Simulation summary

According to HSE06 on r2SCAN geometries, a Zn atom (bonded to 4 O; 3.59 Å from the defect) at an O vacancy holding one H (charge -1; as H on metal; the missing O was bonded to 2 In and 1 Ga; nearest metals In at 1.6 Å, In at 2.1 Å, Ga at 2.4 Å, Zn at 3.6 Å and In at 3.9 Å) in amorphous In-Ga-Zn oxide (In:Ga:Zn = 10:1:1) (remark: such values missed their lab check; a learned potential made the glass; it may ionize in a larger cell; metals trap two of the electrons, and in HSE06 such forms are almost never as stable as charge +1) has a C_Q(⁶⁷Zn) of -27.7 MHz.